Relaxed structures from a DFT study of an O vacancy holding one H in amorphous In-W oxide (In:W = 5:1)

They can include metastable forms and reference structures, such as a clean host or a free molecule. Learned potentials proposed many of the starting structures, and made any amorphous part.

A periodic cell (HIn50O104W10, charge +1), relaxed in r2SCAN:
165
Lattice="13.2757 0 0 0 13.2757 0 0 0 13.2757" pbc="T T T"
H 3.673 13.224 0.023
O 3.311 10.556 0.494
In 5.235 4.105 0.791
O 9.353 5.6 0.907
In 0.262 3.185 1.031
O 1.054 9.104 1.031
O 5.91 7.842 1.11
O 11.88 6.399 1.206
O 10.117 1.531 1.323
O 3.955 5.761 1.361
O 11.636 9.405 1.415
O 12.932 1.167 1.485
O 5.345 11.967 1.488
O 3.896 2.578 1.616
O 1.068 11.836 1.585
O 7.396 0.935 1.941
W 2.115 10.418 1.934
O 9.732 11.668 1.949
W 10.596 5.388 2.176
W 4.67 7.162 2.161
O 6.497 4.209 2.41
In 12.894 8.085 2.416
O 1.57 3.532 2.641
O 12.07 4.167 2.557
O 3.395 8.343 2.591
O 9.575 3.914 2.834
O 2.054 0.872 3.008
In 7.804 2.693 2.991
In 0.161 0.043 3.139
O 3.284 11.184 3.114
O 0.875 6.669 3.188
In 10.8 10.322 3.153
In 8.642 12.952 3.167
W 3.039 2.386 3.264
O 10.484 6.547 3.491
O 1.313 9.518 3.5
In 5.008 12.31 3.623
O 5.406 6.62 3.679
O 7.019 11.757 3.804
O 4.472 1.169 3.919
In 0.505 4.787 3.936
O 12.518 11.59 3.878
In 10.853 2.719 4.025
O 3.838 3.909 4.074
O 9.082 1.436 4.206
O 9.349 8.959 4.18
O 11.921 8.801 4.276
O 12.059 1.1 4.355
In 5.75 4.62 4.381
In 2.204 7.636 4.436
O 9.757 11.674 4.594
O 6.81 2.924 4.884
O 2.022 2.537 5.025
In 8.007 10.367 4.955
O 12.528 3.737 5.2
In 0.21 10.161 5.184
W 10.3 7.718 5.342
O 6.422 8.842 5.289
In 11.424 12.605 5.479
O 1.622 5.654 5.628
O 9.783 3.598 5.656
O 8.991 6.652 5.67
O 3.816 8.041 5.725
O 5.047 12.398 5.782
In 5.21 1.386 5.866
O 11.702 6.586 5.949
In 0.198 1.978 6.024
O 1.02 8.412 6.051
O 0.265 13.207 6.059
O 5.639 5.913 6.161
In 8.329 2.421 6.374
In 2.667 4.002 6.423
W 5.631 7.718 6.396
O 4.759 3.39 6.537
O 1.969 10.921 6.606
O 12.221 10.928 6.708
O 7.021 0.933 6.776
In 11.188 4.516 6.755
O 10.203 8.78 6.844
O 10.407 0.264 7.04
O 7.934 10.753 6.966
In 0.337 6.72 7.099
In 3.47 12.276 7.216
In 2.639 9.037 7.359
O 3.845 1.033 7.46
O 11.897 2.423 7.509
O 7.254 4.23 7.504
O 7.19 7.586 7.526
In 6.77 12.329 7.53
O 1.415 2.752 7.653
In 0.444 12.188 7.82
O 4.794 8.373 7.95
W 5.484 4.251 8.012
O 3.69 5.024 8.053
O 12.69 5.119 8.076
In 8.432 9.178 8.277
In 11.662 9.742 8.344
O 1.984 7.312 8.427
O 9.276 2.144 8.541
O 9.957 5.027 8.488
W 10.831 1.105 8.572
O 5.02 11.708 8.553
In 8.035 5.963 8.68
O 12.518 7.885 8.706
O 2.155 12.713 8.944
O 12.612 0.419 8.993
In 2.599 1.565 9.101
In 13.174 3.367 9.13
O 5.782 5.743 9.158
O 5.443 3.016 9.296
O 3.01 9.803 9.251
In 3.862 6.741 9.432
O 13.098 10.926 9.392
O 9.312 7.515 9.458
O 9.961 10.164 9.478
O 7.221 13.032 9.533
In 11.234 6.399 9.558
In 5.084 9.853 9.72
O 7.166 10.057 9.719
O 10.283 13.051 9.805
O 11.417 2.52 10.034
In 9.644 3.579 10.151
O 1.544 2.996 10.289
In 0.934 7.52 10.297
In 5.266 13.014 10.275
O 7.823 4.594 10.45
In 8.562 11.717 10.366
In 1.96 10.993 10.544
O 13.017 5.792 10.606
O 3.937 1.2 10.687
In 12.225 12.401 10.706
O 4.922 8.045 10.76
O 2.551 6.269 10.947
In 5.917 3.886 11.183
O 10.361 5.311 11.336
In 9.661 8.777 11.267
O 4.114 11.371 11.293
O 1.004 9.243 11.399
O 0.893 12.372 11.631
In 2.023 4.429 11.716
O 11.52 7.917 11.802
O 8.812 10.519 12.036
O 9.163 2.67 12.119
O 8.187 7.59 12.13
O 3.991 3.814 12.217
O 11.638 11.045 12.185
O 11.819 0.597 12.31
In 8.48 5.566 12.308
In 6.185 7.793 12.303
O 6.084 12.723 12.299
O 9.174 0.117 12.477
In 12.107 5.723 12.484
O 6.337 5.432 12.64
In 3.705 1.691 12.746
O 6.063 2.432 12.76
In 12.734 9.404 12.802
O 5.914 9.957 12.85
W 10.58 1.826 12.952
O 1.646 2.106 13.01
O 11.616 3.313 13.131
W 4.954 11.388 13.122
In 0.653 0.291 13.199
In 7.394 0.905 13.161
O 0.644 4.881 13.164
In 10.012 11.638 13.264

A periodic cell (HIn50O104W10, charge +1), relaxed in HSE06:
165
Lattice="13.2757 0 0 0 13.2757 0 0 0 13.2757" pbc="T T T"
H 3.736 13.19 0.027
O 3.311 10.536 0.499
In 5.244 4.032 0.801
O 9.344 5.521 0.941
In 0.342 3.082 1.046
O 1.033 9.133 1.03
O 11.868 6.335 1.09
O 5.824 7.837 1.089
O 10.114 1.698 1.355
O 3.966 5.694 1.359
O 11.615 9.342 1.39
O 12.928 1.111 1.516
O 5.361 11.939 1.471
O 3.876 2.526 1.631
O 1.092 11.836 1.607
W 2.103 10.403 1.935
O 9.74 11.696 1.937
O 7.418 0.931 2.007
W 10.63 5.383 2.169
W 4.643 7.105 2.156
O 6.513 4.164 2.395
In 12.89 8.073 2.388
O 12.088 4.178 2.547
O 3.353 8.241 2.616
O 1.582 3.513 2.668
O 9.608 3.972 2.946
In 7.863 2.711 3.001
O 2.04 0.871 3.084
In 10.802 10.331 3.119
O 3.309 11.138 3.095
In 0.158 0.044 3.187
O 0.825 6.67 3.208
In 8.655 12.953 3.212
W 3.053 2.367 3.283
O 10.573 6.604 3.422
O 1.316 9.524 3.503
O 5.442 6.588 3.638
In 5.007 12.28 3.625
O 7.02 11.754 3.808
O 4.469 1.136 3.937
In 0.506 4.775 3.939
O 12.513 11.591 3.886
In 10.866 2.745 4.106
O 3.887 3.86 4.053
O 9.365 8.983 4.135
O 9.104 1.452 4.23
O 11.922 8.819 4.254
O 12.055 1.104 4.385
In 5.775 4.613 4.358
In 2.173 7.62 4.451
O 9.765 11.678 4.591
O 6.84 2.954 4.881
In 8.005 10.341 4.914
O 2.043 2.568 5.049
O 12.538 3.74 5.213
In 0.195 10.148 5.18
W 10.322 7.731 5.301
O 6.393 8.816 5.255
O 9.009 6.671 5.545
In 11.422 12.602 5.495
O 1.633 5.656 5.614
O 3.801 8.027 5.723
O 9.828 3.585 5.768
O 5.035 12.387 5.787
In 5.188 1.396 5.872
O 11.693 6.597 5.946
In 0.22 1.978 6.024
O 5.623 5.915 6.128
O 1.016 8.413 6.058
O 0.256 13.209 6.078
In 8.317 2.433 6.37
W 5.614 7.709 6.37
In 2.651 4.018 6.459
O 4.753 3.391 6.565
O 1.971 10.914 6.622
O 7.013 0.938 6.731
O 12.227 10.918 6.71
In 11.224 4.557 6.828
O 10.174 8.77 6.801
O 7.861 10.751 6.909
O 10.437 0.258 7.08
In 0.319 6.736 7.114
In 3.457 12.263 7.222
In 2.635 9.039 7.363
In 6.695 12.329 7.448
O 3.873 1 7.478
O 11.929 2.404 7.508
O 7.257 4.246 7.512
O 7.177 7.576 7.474
O 1.453 2.703 7.662
In 0.427 12.192 7.832
O 4.788 8.377 7.928
W 5.494 4.27 8.013
O 3.697 5.034 8.05
O 12.83 5.063 8.03
In 8.384 9.19 8.201
In 11.644 9.75 8.347
O 1.972 7.328 8.434
O 5.003 11.672 8.546
W 10.853 1.146 8.575
O 9.318 2.186 8.562
O 10.031 5.162 8.558
In 8.036 5.978 8.681
O 12.489 7.891 8.685
O 2.143 12.704 8.933
O 12.614 0.432 9.018
In 2.622 1.533 9.108
In 13.228 3.347 9.113
O 5.786 5.776 9.105
O 5.456 3.069 9.317
O 2.994 9.785 9.272
In 3.859 6.747 9.397
O 9.897 10.222 9.362
O 13.058 10.944 9.397
O 7.181 13.023 9.449
O 9.18 7.58 9.471
In 5.08 9.831 9.71
O 7.166 10.025 9.713
In 11.154 6.632 9.783
O 10.291 13.106 9.832
O 11.461 2.579 10.008
In 9.708 3.664 10.139
In 8.575 11.759 10.206
O 1.594 3.003 10.284
In 0.949 7.514 10.303
In 5.271 12.961 10.274
O 7.85 4.631 10.457
In 1.929 10.964 10.549
O 3.971 1.168 10.672
O 12.962 5.889 10.674
O 4.904 8.026 10.741
In 12.224 12.434 10.713
O 2.564 6.256 10.916
In 5.996 3.829 11.214
In 9.413 8.892 11.217
O 4.122 11.345 11.297
O 10.361 5.35 11.405
O 0.938 9.224 11.409
O 11.316 8.148 11.534
O 0.905 12.387 11.598
In 2.126 4.419 11.692
O 8.807 10.712 11.962
O 9.258 2.78 12.097
O 4.034 3.736 12.229
O 8.112 7.613 12.185
O 11.788 0.629 12.339
In 8.483 5.602 12.344
In 6.106 7.72 12.304
O 11.704 11.177 12.3
O 6.087 12.685 12.293
In 12.173 5.384 12.51
O 9.178 0.264 12.592
O 6.337 5.402 12.641
In 3.669 1.627 12.721
In 12.604 9.375 12.735
O 6.128 2.418 12.787
O 5.897 9.926 12.849
W 10.559 1.864 12.973
O 1.641 1.95 13.033
O 11.713 3.3 13.118
W 4.946 11.346 13.124
In 0.588 0.186 13.232
O 0.768 4.753 13.164
In 10.006 11.744 13.247
In 7.318 0.821 13.255

A periodic cell (HIn50O104W10, net moment 1 μB), relaxed in r2SCAN:
165
Lattice="13.2757 0 0 0 13.2757 0 0 0 13.2757" pbc="T T T"
O 11.251 3.162 0.042
In 10.194 11.861 0.022
In 6.898 0.501 0.274
H 3.276 0.527 0.523
O 5.761 7.91 0.733
O 3.419 10.116 0.669
In 5.267 4.081 0.756
In 0.141 3.034 0.906
O 9.357 5.614 0.927
O 13.072 0.927 1.225
O 9.187 1.686 1.23
O 3.966 5.741 1.24
O 11.884 6.355 1.245
O 1.036 8.987 1.172
O 4.962 12.232 1.268
O 11.613 9.385 1.47
O 3.891 2.7 1.681
O 1.243 11.661 1.751
W 4.716 7.175 1.942
O 9.958 11.859 2.008
W 2.245 10.223 2.146
W 10.575 5.328 2.199
O 6.964 0.633 2.348
O 6.532 4.056 2.376
In 12.829 7.992 2.439
O 1.498 3.473 2.511
O 12.042 4.061 2.521
O 3.409 8.225 2.631
O 2.036 0.861 2.906
O 9.545 3.899 2.886
In 7.803 2.546 2.952
In 0.148 13.222 3.006
W 2.982 2.387 3.222
O 0.839 6.594 3.193
In 10.833 10.316 3.179
O 3.474 11.071 3.184
O 5.642 6.579 3.332
In 8.637 12.841 3.269
In 5.167 12.415 3.439
O 10.533 6.48 3.532
O 1.423 9.425 3.663
O 7.063 11.499 3.683
O 4.389 1.192 3.909
In 0.5 4.688 3.87
O 12.564 11.539 3.931
In 10.849 2.688 4.048
O 9.123 1.371 4.173
O 3.78 3.952 4.154
In 5.751 4.598 4.247
O 9.396 8.904 4.172
O 12.095 1.048 4.262
O 11.957 8.779 4.324
In 2.218 7.478 4.439
O 9.772 11.6 4.682
O 1.913 2.586 4.922
O 6.801 2.888 4.863
In 8.015 10.232 4.983
O 12.496 3.72 5.173
O 6.426 8.752 5.177
In 0.227 10.103 5.261
W 10.341 7.716 5.396
In 11.473 12.586 5.495
O 1.603 5.608 5.612
O 9.793 3.568 5.663
O 9.043 6.635 5.737
O 3.853 7.924 5.668
O 5.168 12.437 5.659
In 5.257 1.39 5.796
In 0.186 1.97 5.984
O 5.693 5.894 6.011
O 11.741 6.584 5.993
O 1.06 8.342 6.073
O 0.241 13.214 6.125
In 2.741 3.985 6.314
W 5.661 7.675 6.335
In 8.281 2.512 6.415
O 4.8 3.333 6.577
O 1.98 10.895 6.576
In 11.207 4.528 6.72
O 7.039 0.967 6.816
O 12.283 10.923 6.8
O 10.227 8.798 6.864
O 7.854 10.644 6.998
O 10.493 0.183 7.121
In 0.386 6.681 7.133
In 3.504 12.233 7.051
O 3.806 0.976 7.323
In 2.666 8.966 7.322
In 6.797 12.328 7.431
O 11.896 2.424 7.479
O 7.283 4.249 7.462
O 7.207 7.631 7.499
O 1.441 2.757 7.551
O 4.791 8.392 7.852
In 0.471 12.22 7.891
W 5.517 4.237 8.023
O 3.711 4.965 8.04
O 12.688 5.115 8.091
O 9.978 5.093 8.414
In 8.427 9.206 8.405
O 5.041 11.628 8.375
O 9.307 2.166 8.516
O 2.027 7.244 8.457
In 11.697 9.826 8.468
W 10.849 1.129 8.606
In 8.054 6.016 8.614
O 12.567 7.965 8.71
In 2.614 1.578 8.983
O 5.799 5.8 9.022
O 2.204 12.695 8.975
O 12.689 0.541 9.055
In 13.211 3.334 9.069
O 2.927 9.77 9.179
O 5.563 3.026 9.328
In 11.279 6.434 9.482
In 3.854 6.622 9.52
O 9.37 7.544 9.474
In 5.049 9.765 9.525
O 9.956 10.232 9.528
O 7.202 12.838 9.499
O 13.114 11.084 9.565
O 10.347 13.129 9.902
O 11.437 2.592 10.013
O 7.139 9.773 10.037
In 9.693 3.701 10.07
In 5.209 12.923 10.149
O 1.611 3.038 10.164
In 0.996 7.564 10.329
O 7.869 4.722 10.355
O 3.947 1.196 10.525
In 2.01 10.998 10.541
O 12.99 5.923 10.593
In 8.596 11.863 10.612
O 4.897 8.024 10.713
In 12.353 12.691 10.888
O 2.505 6.194 11.008
O 4.331 11.13 11.012
In 6.146 3.708 11.245
In 9.795 8.8 11.298
O 10.368 5.387 11.354
O 1.068 9.289 11.438
O 8.943 2.645 11.789
In 2.025 4.306 11.767
O 11.631 8.035 11.916
In 6.425 8.479 11.977
O 4.085 3.8 12.118
O 9.101 10.549 12.134
O 8.27 7.707 12.191
In 8.471 5.675 12.303
O 5.432 12.99 12.274
O 12.006 11.291 12.418
O 2.546 11.998 12.366
O 11.136 0.509 12.49
In 12.103 5.903 12.475
O 8.604 13.19 12.523
In 3.84 1.712 12.574
O 6.522 5.148 12.699
O 1.662 2.244 12.825
O 6.039 2.303 12.888
In 12.867 9.484 12.933
O 5.874 10.294 12.864
W 10.062 1.883 12.97
W 4.48 11.379 12.998
O 0.455 4.745 13.058
In 1.313 0.175 13.251

A periodic cell (HIn50O104W10, net moment 1 μB), relaxed in HSE06:
165
Lattice="13.2757 0 0 0 13.2757 0 0 0 13.2757" pbc="T T T"
In 10.215 11.87 0.016
In 6.968 0.556 0.198
H 3.315 0.564 0.492
O 5.725 7.893 0.718
O 3.389 10.098 0.668
In 5.279 4.059 0.756
In 0.191 3.058 0.903
O 9.383 5.565 0.922
O 13.138 0.941 1.223
O 9.361 1.707 1.227
O 3.977 5.713 1.232
O 11.879 6.353 1.235
O 1.018 8.975 1.163
O 4.897 12.197 1.321
O 11.622 9.386 1.489
O 3.897 2.706 1.725
O 1.251 11.632 1.789
W 4.703 7.152 1.928
O 9.915 11.819 1.983
W 2.223 10.189 2.141
O 7.07 0.681 2.239
W 10.587 5.327 2.206
O 6.535 4.034 2.373
In 12.821 7.989 2.444
O 1.506 3.466 2.541
O 12.043 4.078 2.519
O 3.386 8.175 2.622
O 2.047 0.862 2.948
O 9.563 3.915 2.927
In 7.826 2.556 2.956
In 0.16 13.225 2.996
W 2.994 2.376 3.247
O 0.806 6.593 3.226
In 10.825 10.321 3.177
O 3.455 10.985 3.206
In 8.631 12.849 3.236
O 5.645 6.565 3.3
O 10.532 6.502 3.506
In 5.087 12.342 3.505
O 1.388 9.394 3.653
O 7.036 11.558 3.722
O 4.399 1.158 3.924
In 0.494 4.684 3.88
O 12.564 11.549 3.928
O 9.125 1.367 4.15
In 10.845 2.674 4.069
O 3.805 3.918 4.185
In 5.759 4.594 4.233
O 9.383 8.936 4.174
O 12.106 1.047 4.25
O 11.934 8.781 4.327
In 2.202 7.475 4.448
O 9.77 11.625 4.66
O 1.927 2.588 4.937
O 6.804 2.897 4.864
In 8.008 10.259 4.979
O 12.492 3.71 5.174
O 6.409 8.763 5.2
In 0.213 10.096 5.251
W 10.332 7.73 5.382
In 11.476 12.591 5.484
O 1.594 5.602 5.621
O 9.812 3.51 5.716
O 9.034 6.655 5.676
O 3.842 7.92 5.67
O 5.126 12.414 5.696
In 5.226 1.372 5.817
In 0.203 1.969 5.981
O 5.691 5.909 5.983
O 11.713 6.582 5.992
O 1.052 8.343 6.074
O 0.215 13.223 6.149
In 2.74 3.991 6.322
W 5.649 7.674 6.334
In 8.246 2.518 6.421
O 4.791 3.313 6.617
O 1.975 10.894 6.584
In 11.207 4.536 6.724
O 7.022 0.954 6.808
O 10.204 8.786 6.848
O 12.277 10.915 6.785
O 7.835 10.65 6.993
O 10.531 0.201 7.125
In 0.362 6.693 7.13
In 3.49 12.213 7.104
O 3.777 0.955 7.329
In 2.653 8.967 7.317
In 6.778 12.323 7.447
O 11.925 2.421 7.479
O 7.267 4.251 7.477
O 7.188 7.614 7.498
O 1.452 2.753 7.553
O 4.774 8.38 7.847
In 0.455 12.213 7.892
W 5.51 4.243 8.033
O 3.722 4.994 8.014
O 12.691 5.117 8.085
O 9.974 5.111 8.422
In 8.378 9.208 8.413
In 11.666 9.831 8.447
O 5.041 11.632 8.408
O 9.334 2.16 8.535
O 2.003 7.265 8.457
W 10.886 1.161 8.587
In 8.045 6.021 8.636
O 12.53 7.974 8.693
In 2.616 1.556 8.992
O 5.786 5.795 9.034
O 2.174 12.687 8.991
O 12.7 0.55 9.073
In 13.238 3.348 9.057
O 2.916 9.801 9.158
O 5.542 3.055 9.345
In 11.256 6.459 9.486
In 3.837 6.625 9.505
O 9.349 7.554 9.478
In 5.013 9.747 9.534
O 9.923 10.234 9.494
O 13.08 11.08 9.543
O 7.207 12.794 9.514
O 10.388 13.147 9.887
O 11.46 2.63 9.983
O 7.075 9.677 10.031
O 1.633 3.044 10.149
In 9.707 3.715 10.08
In 5.233 12.872 10.203
In 0.987 7.57 10.323
O 7.877 4.727 10.364
O 3.969 1.152 10.515
O 12.957 5.973 10.595
In 2.025 10.992 10.563
In 8.698 11.958 10.589
O 4.844 8.012 10.726
In 12.363 12.667 10.871
O 2.483 6.18 10.968
O 4.326 11.108 11.046
In 6.145 3.75 11.242
In 9.755 8.819 11.294
O 10.36 5.405 11.359
O 1.041 9.293 11.421
O 9.017 2.662 11.811
In 2.038 4.31 11.758
O 11.581 8.055 11.93
In 6.39 8.486 11.958
O 4.091 3.805 12.121
O 9.116 10.603 12.087
O 8.237 7.722 12.187
In 8.474 5.698 12.317
O 5.475 12.95 12.319
O 12.007 11.282 12.413
O 2.552 12.004 12.389
O 11.209 0.498 12.476
In 3.854 1.72 12.534
In 12.098 5.9 12.475
O 8.682 13.242 12.496
O 6.542 5.134 12.718
O 1.677 2.263 12.805
O 6.044 2.312 12.836
In 12.842 9.472 12.928
O 5.845 10.277 12.912
W 10.165 1.891 12.951
O 0.477 4.765 13.041
W 4.475 11.373 13.049
In 1.305 0.209 13.182
O 11.366 3.156 13.258

A periodic cell (HIn50O104W10, charge -1), relaxed in r2SCAN:
165
Lattice="13.2757 0 0 0 13.2757 0 0 0 13.2757" pbc="T T T"
In 10.048 11.765 -0.001
O 11.215 3.087 0.054
In 6.825 0.467 0.327
H 3.184 0.553 0.455
O 3.438 10.125 0.703
In 5.28 4.081 0.77
O 5.824 7.951 0.761
In 0.154 3.068 0.924
O 9.373 5.625 0.926
O 13.12 0.975 1.169
O 9.063 1.691 1.214
O 4.021 5.773 1.237
O 1.045 8.978 1.169
O 11.888 6.374 1.264
O 4.964 12.287 1.251
O 11.623 9.393 1.483
O 3.9 2.725 1.706
O 1.222 11.616 1.794
W 4.772 7.198 1.956
O 9.922 11.825 1.997
W 10.583 5.335 2.205
W 2.265 10.228 2.16
O 6.923 0.613 2.413
O 6.543 4.048 2.396
In 12.858 8.002 2.444
O 1.52 3.504 2.515
O 12.055 4.074 2.513
O 3.453 8.224 2.655
O 2.05 0.88 2.946
O 9.562 3.894 2.875
In 0.167 13.222 2.91
In 7.81 2.538 2.972
W 2.986 2.396 3.241
O 0.855 6.593 3.204
In 10.846 10.323 3.189
O 3.481 11.088 3.206
O 5.695 6.585 3.342
In 8.634 12.826 3.277
In 5.186 12.436 3.421
O 10.527 6.476 3.549
O 1.438 9.401 3.675
O 7.069 11.469 3.679
O 4.398 1.221 3.932
In 0.519 4.692 3.886
O 12.575 11.554 3.914
In 10.866 2.686 4.042
O 9.158 1.357 4.144
O 12.134 1.054 4.227
O 3.794 3.98 4.191
O 9.407 8.903 4.173
In 5.769 4.599 4.263
O 11.965 8.776 4.328
In 2.233 7.479 4.449
O 9.79 11.605 4.685
O 1.904 2.628 4.922
O 6.832 2.898 4.892
In 8.031 10.227 4.989
O 12.497 3.728 5.164
O 6.435 8.753 5.204
In 0.235 10.107 5.248
W 10.349 7.712 5.402
In 11.502 12.608 5.478
O 9.793 3.574 5.646
O 1.611 5.62 5.631
O 5.185 12.446 5.641
O 9.039 6.645 5.745
O 3.864 7.924 5.685
In 5.296 1.4 5.799
In 0.187 1.973 5.978
O 5.705 5.894 6.026
O 11.741 6.58 6.003
O 1.062 8.346 6.084
O 0.266 13.217 6.122
In 2.768 4.003 6.316
W 5.671 7.671 6.358
In 8.313 2.518 6.47
O 4.821 3.33 6.605
O 1.998 10.89 6.574
In 11.213 4.501 6.733
O 7.081 0.942 6.787
O 12.291 10.922 6.786
O 10.236 8.803 6.866
O 7.875 10.645 6.999
In 3.513 12.242 7.017
O 10.51 0.174 7.12
In 0.387 6.686 7.144
O 3.849 0.973 7.334
In 2.668 8.959 7.332
In 6.793 12.316 7.425
O 11.91 2.444 7.47
O 1.468 2.755 7.535
O 7.297 4.255 7.485
O 7.214 7.627 7.522
O 4.792 8.373 7.877
In 0.485 12.208 7.88
W 5.532 4.235 8.051
O 3.732 4.97 8.061
O 12.691 5.123 8.1
O 5.03 11.609 8.344
O 9.988 5.087 8.426
In 8.449 9.203 8.406
O 9.337 2.169 8.492
O 2.036 7.229 8.464
In 11.705 9.838 8.47
W 10.867 1.071 8.641
In 8.069 6.016 8.65
O 12.571 7.974 8.715
O 12.663 0.496 9.003
In 2.621 1.591 8.967
In 13.209 3.319 9.041
O 2.217 12.698 8.961
O 5.817 5.796 9.052
O 2.91 9.724 9.206
O 5.585 3.015 9.347
In 11.293 6.429 9.49
In 3.883 6.644 9.543
O 9.391 7.547 9.479
In 5.044 9.774 9.534
O 9.962 10.232 9.543
O 13.135 11.069 9.543
O 7.169 12.871 9.48
O 10.312 13.115 9.925
O 11.456 2.548 10.014
O 7.142 9.834 9.991
O 1.608 3.059 10.14
In 9.711 3.667 10.065
In 5.174 12.948 10.119
In 1.012 7.591 10.332
O 7.889 4.7 10.37
O 3.919 1.218 10.529
In 2.026 11.014 10.542
O 13.012 5.947 10.6
In 8.5 11.83 10.615
O 4.963 8.033 10.726
O 2.524 6.222 11.026
O 4.303 11.164 10.963
In 12.402 12.626 10.962
In 6.165 3.683 11.273
In 9.846 8.847 11.318
O 10.391 5.352 11.354
O 1.06 9.318 11.451
O 8.949 2.558 11.734
In 2.02 4.327 11.758
O 11.637 8.008 11.943
In 6.489 8.558 11.993
O 4.101 3.813 12.118
O 8.3 7.698 12.148
O 8.873 10.47 12.148
O 11.686 11.039 12.208
O 5.408 13.005 12.244
In 8.492 5.675 12.295
O 2.578 11.983 12.405
In 12.107 5.921 12.481
O 8.502 13.134 12.535
O 11.039 0.4 12.597
In 3.818 1.731 12.602
O 6.56 5.122 12.723
In 1.055 0.313 12.793
O 1.657 2.355 12.79
O 5.802 10.325 12.814
O 6.035 2.296 12.925
In 12.855 9.492 12.946
W 10.01 1.827 12.987
W 4.418 11.438 12.98
O 0.45 4.782 13.071

A periodic cell (HIn50O104W10, charge -1), relaxed in HSE06:
165
Lattice="13.2757 0 0 0 13.2757 0 0 0 13.2757" pbc="T T T"
O 11.236 3.059 0.048
In 10.087 11.777 0.015
In 6.883 0.518 0.297
H 3.486 0.629 0.527
O 5.797 7.918 0.745
O 3.378 10.127 0.674
In 5.292 4.059 0.762
In 0.18 3.054 0.933
O 9.397 5.592 0.923
O 13.156 0.969 1.178
O 9.054 1.753 1.184
O 4.024 5.75 1.212
O 11.896 6.357 1.248
O 1.017 8.975 1.17
O 4.953 12.21 1.29
O 11.617 9.391 1.498
O 3.906 2.784 1.787
O 1.231 11.601 1.835
W 4.754 7.173 1.935
O 9.875 11.788 1.993
W 10.595 5.324 2.207
W 2.257 10.209 2.158
O 6.948 0.607 2.368
O 6.539 4.019 2.396
In 12.843 7.994 2.439
O 1.512 3.5 2.543
O 12.057 4.077 2.509
O 3.433 8.191 2.627
O 9.578 3.91 2.915
In 0.182 13.228 2.919
O 2.055 0.892 2.965
In 7.816 2.532 2.974
O 0.826 6.596 3.232
In 10.841 10.323 3.189
O 3.486 11.035 3.197
W 2.986 2.399 3.274
O 5.678 6.562 3.312
In 8.621 12.815 3.272
O 10.543 6.487 3.518
In 5.163 12.407 3.452
O 1.433 9.386 3.674
O 7.057 11.492 3.728
In 0.505 4.693 3.895
O 12.574 11.559 3.91
O 4.393 1.199 3.95
O 9.163 1.347 4.096
In 10.858 2.673 4.066
O 12.138 1.051 4.226
In 5.769 4.59 4.249
O 9.406 8.918 4.167
O 3.804 3.958 4.251
O 11.956 8.774 4.325
In 2.22 7.478 4.452
O 9.792 11.614 4.679
O 1.904 2.634 4.936
O 6.83 2.9 4.9
In 8.032 10.22 4.99
O 12.489 3.72 5.165
O 6.425 8.739 5.206
In 0.226 10.096 5.234
W 10.351 7.717 5.385
In 11.507 12.604 5.47
O 1.596 5.616 5.642
O 9.809 3.513 5.7
O 9.045 6.653 5.686
O 3.854 7.907 5.678
O 5.17 12.437 5.666
In 5.269 1.392 5.818
In 0.202 1.971 5.978
O 5.695 5.897 6.011
O 11.726 6.573 5.997
O 1.061 8.349 6.086
O 0.245 13.225 6.139
In 2.765 4.012 6.323
W 5.659 7.666 6.351
In 8.273 2.537 6.499
O 2.002 10.894 6.573
O 4.811 3.31 6.658
In 11.215 4.514 6.733
O 7.057 0.946 6.805
O 10.223 8.786 6.842
O 12.292 10.913 6.763
O 7.852 10.635 6.994
O 10.549 0.196 7.125
In 0.37 6.701 7.144
In 3.514 12.221 7.051
O 3.8 0.953 7.314
In 2.659 8.961 7.325
In 6.782 12.308 7.416
O 11.934 2.45 7.461
O 1.477 2.755 7.541
O 7.285 4.267 7.501
O 7.198 7.608 7.512
O 4.781 8.393 7.846
In 0.48 12.193 7.873
O 3.732 4.988 8.048
W 5.526 4.25 8.062
O 12.696 5.128 8.097
O 9.99 5.115 8.426
In 8.379 9.209 8.433
In 11.663 9.843 8.436
O 5.039 11.619 8.37
O 9.369 2.174 8.506
O 2.015 7.254 8.473
W 10.925 1.126 8.606
In 8.064 6.026 8.663
O 12.538 7.99 8.69
O 12.69 0.524 8.994
In 2.628 1.558 8.972
In 13.252 3.345 9.031
O 2.187 12.69 8.98
O 5.797 5.806 9.056
O 2.88 9.773 9.177
O 5.581 3.057 9.367
In 11.272 6.467 9.487
In 3.84 6.613 9.546
O 9.37 7.562 9.483
In 4.985 9.748 9.539
O 9.923 10.243 9.504
O 13.075 11.075 9.509
O 7.203 12.799 9.476
O 10.391 13.158 9.929
O 11.495 2.607 9.972
O 7.044 9.67 10.003
O 1.634 3.039 10.14
In 9.738 3.697 10.068
In 5.232 12.888 10.165
In 1.004 7.615 10.332
O 7.903 4.721 10.376
O 3.977 1.173 10.495
O 12.973 6.02 10.603
In 2.051 11.04 10.574
In 8.662 11.992 10.609
O 4.846 8.011 10.738
In 12.399 12.603 10.92
O 2.473 6.186 11.003
O 4.283 11.148 10.984
In 6.191 3.711 11.274
In 9.794 8.87 11.309
O 10.381 5.373 11.362
O 1.04 9.346 11.434
O 9.01 2.548 11.695
In 2.034 4.298 11.763
In 6.423 8.524 11.939
O 11.58 8.038 11.957
O 4.108 3.8 12.117
O 8.915 10.563 12.081
O 8.261 7.727 12.156
O 11.724 11.07 12.243
In 8.495 5.712 12.309
O 5.512 12.928 12.268
O 2.611 12.072 12.43
In 3.836 1.717 12.531
In 12.099 5.926 12.477
O 8.58 13.206 12.534
O 11.077 0.401 12.641
In 0.993 0.312 12.75
O 6.576 5.12 12.732
O 1.684 2.299 12.795
O 5.747 10.267 12.833
O 6.073 2.312 12.882
In 12.834 9.482 12.946
W 10.026 1.821 12.977
O 0.426 4.723 13.018
W 4.429 11.432 13.015
